{"formula": "one Cr adatom on freestanding perfect 1H-WSe2 monolayer with the in-plane lattice expanded by 2% biaxially", "xc": "r²SCAN+rVV10", "remark": "not checked against measurements; assumes that the spin changes freely", "barrier to cross the sheet from its landing position [eV]": 1.46}
{"formula": "H-terminated Ge(111) (one H per surface Ge atom)", "case": "etch step (*Ge)2Ge(OH)2 + H2O(g) → (*Ge)Ge(OH)3 + *GeH (H2O breaking the Ge-Ge back bond; once the site has reacted with 1 H2O), 1.25 nm² supercell", "xc": "r²SCAN+rVV10", "remark": "this method missed its lab check on barriers", "ΔE‡ relative to the adsorbed reactants [eV]": 1.56, "E_TS (relative to separated reactants) [eV]": 1.07, "reverse barrier height [eV]": 0.87}